First-principles data

- RbLu$_2$TaO$_6$ (P2$_1$): PBEsol Debye velocity v$_D$ 3.21 km/s, max. P-wave velocity V$_P$ over all directions 5.33 km/s, minimum acoustic velocity v$_{min}$ over all propagation directions 2.68 km/s, polycrystalline acoustic impedance 46.6 MRayl, minimum lattice thermal conductivity at 300 K (Cahill model) 0.97 W m-1 K-1
- SrTa$_2$O$_6$ (P4/mmm): r²SCAN Debye velocity v$_D$ 4.06 km/s, max. P-wave velocity V$_P$ over all directions 7.87 km/s, minimum acoustic velocity v$_{min}$ over all propagation directions 2.87 km/s, polycrystalline acoustic impedance 50.9 MRayl, minimum lattice thermal conductivity at 300 K (Cahill model) 1.15 W m-1 K-1
- CuMnSeI (P3m1): r2SCAN+rVV10 Debye velocity v$_D$ 1.53 km/s, max. P-wave velocity V$_P$ over all directions 3.40 km/s, minimum acoustic velocity v$_{min}$ over all propagation directions 1.04 km/s, polycrystalline acoustic impedance 14.6 MRayl, minimum lattice thermal conductivity at 300 K (Cahill model) 0.35 W m-1 K-1
- GdCoIr2B2 (Cmmm): r²SCAN (remark: metallic, and in good metals electrons carry most of the heat) Debye velocity v$_D$ 3.57 km/s, max. P-wave velocity V$_P$ over all directions 5.84 km/s, minimum acoustic velocity v$_{min}$ over all propagation directions 2.88 km/s, polycrystalline acoustic impedance 77.0 MRayl, minimum lattice thermal conductivity at 300 K (Cahill model) 1.08 W m-1 K-1
- NpNi (Fd$\bar{3}$m): r²SCAN Debye velocity v$_D$ 2.89 km/s, max. P-wave velocity V$_P$ over all directions 4.25 km/s, minimum acoustic velocity v$_{min}$ over all propagation directions 2.57 km/s, polycrystalline acoustic impedance 69.3 MRayl, minimum lattice thermal conductivity at 300 K (Cahill model) 0.80 W m-1 K-1
- Rb$_2$PtC$_2$ (P$\bar{3}$m1): r2SCAN+rVV10 Debye velocity v$_D$ 1.56 km/s, max. P-wave velocity V$_P$ over all directions 8.04 km/s, minimum acoustic velocity v$_{min}$ over all propagation directions 0.91 km/s, polycrystalline acoustic impedance 18.4 MRayl, minimum lattice thermal conductivity at 300 K (Cahill model) 0.46 W m-1 K-1
- Cu2ZnGeS4 (copper zinc germanium sulfide) (P-42c): r²SCAN Debye velocity v$_D$ 3.21 km/s, max. P-wave velocity V$_P$ over all directions 5.87 km/s, minimum acoustic velocity v$_{min}$ over all propagation directions 2.28 km/s, polycrystalline acoustic impedance 24.2 MRayl, minimum lattice thermal conductivity at 300 K (Cahill model) 0.81 W m-1 K-1
- BeSiAsP (Cc): r²SCAN Debye velocity v$_D$ 5.03 km/s, max. P-wave velocity V$_P$ over all directions 7.84 km/s, minimum acoustic velocity v$_{min}$ over all propagation directions 3.97 km/s, polycrystalline acoustic impedance 24.9 MRayl, minimum lattice thermal conductivity at 300 K (Cahill model) 1.11 W m-1 K-1